Computed values

## Sc6Hf2WC8 in Cm
r²SCAN results
density: 6.65 g/cm³
energy above competing phases: 26 meV/atom
cohesive energy: 6.93 eV/atom
states at Fermi level: 0.05 per eV per atom

## monoclinic TaZr5N6 in C2/m, no. 12
r²SCAN results
density: 8.47 g/cm³
energy above competing phases: 72 meV/atom
cohesive energy: 7.21 eV/atom
states at Fermi level: 0.35 per eV per atom

## tetragonal CsBO2 in P4_12_12, no. 92
r2SCAN+rVV10 results
density: 4.03 g/cm³
energy above competing phases: 42 meV/atom
cohesive energy: 5.62 eV/atom
lab value: CsBO2 (cubic): density = 3.7 g/cm³ (approximate)

## triclinic AlLiSi3O8 in P-1, no. 2
r²SCAN results
density: 2.68 g/cm³
energy above competing phases: 19 meV/atom
cohesive energy: 6.24 eV/atom
lab value: AlLiSi3O8 (Li-felspar (tetragonal)): density = 2.405 g/cm³ (composition close to AlLiSi3O8, made from albite and LiCl)

## cubic Ir16Si9 in Fm-3m, no. 225
GGA-PBEsol results
density: 15.42 g/cm³
energy above competing phases: 44 meV/atom
states at Fermi level: 0.63 per eV per atom

## monoclinic HgMg3B6O13 in Cm, no. 8
r²SCAN results
density: 4.19 g/cm³
energy above competing phases: 29 meV/atom
cohesive energy: 5.99 eV/atom

## tetragonal CuCaSrO2I2 in P4nc, no. 104
r2SCAN+U+rVV10 results
density: 4.85 g/cm³
energy above competing phases: 27 meV/atom

## hexagonal VO2 in P6_3/mmc, no. 194
r2SCAN+rVV10 results
density: 4.50 g/cm³
energy above competing phases: 361 meV/atom
cohesive energy: 5.86 eV/atom
states at Fermi level: 0.42 per eV per atom
lab value: VO2 (P21/c): cohesive energy = 5.96 eV per atom (heats of formation); VO2 (monoclinic, P21/c): density = 4.65 g/cm³ (X-ray density)

## hexagonal HfBe4PbO7 in P6_3mc, no. 186
r²SCAN results
density: 7.24 g/cm³
energy above competing phases: 31 meV/atom
cohesive energy: 6.28 eV/atom

## tetragonal Zr3HfO8 in P-42m, no. 111
r²SCAN results
density: 7.14 g/cm³
energy above competing phases: 32 meV/atom
cohesive energy: 7.57 eV/atom

## triclinic GdBi11O30S6 in P1, no. 1
r²SCAN results
density: 7.63 g/cm³
energy above competing phases: 85 meV/atom
cohesive energy: 4.21 eV/atom

## monoclinic LiCaMnV2P3O12 in Cc, no. 9
r2SCAN+U results
density: 3.57 g/cm³
energy above competing phases: 34 meV/atom